Cu(100) (Fm$\bar{3}$m) covered by TiC(100) (Fm$\bar{3}$m), fit 2 | r2SCAN+rVV10 | work of separation (WoS): 2.37 J/m^2 | minimum distance across the interface d$_{min}$: 2.03 angstrom | contact potential difference Φ(TiC) − Φ(Cu): -0.0282 eV
PtTe$_{2}$(0001) (P$\bar{3}$m1) covered by Ni(111) (Fm$\bar{3}$m) | r2SCAN+rVV10 | work of separation (WoS): 1.82 J/m^2 | minimum distance across the interface d$_{min}$: 2.58 angstrom | contact potential difference Φ(Ni) − Φ(PtTe$_{2}$): 0.715 eV
Ta(110) on a rock salt-structured MgO(001) substrate | r2SCAN+rVV10 (remark: this method failed a lab check: a work of adhesion's change between two substrates) | interfacial cleavage energy: 0.920 J/m^2 | adhesion energy W$_{ad}$ (capped at twice the metal's surface energy): 0.923 J/m^2 | contact angle (CA): 133 deg
LaAlO$_{3}$(10$\bar{1}$4) (R$\bar{3}$c) covered by PbTi$_{3}$O$_{7}$(100) (P2$_{1}$/m) | r2SCAN+rVV10 | work of separation (WoS): 1.31 J/m^2 | minimum distance across the interface d$_{min}$: 1.87 angstrom | interface dipole: -1.04 eV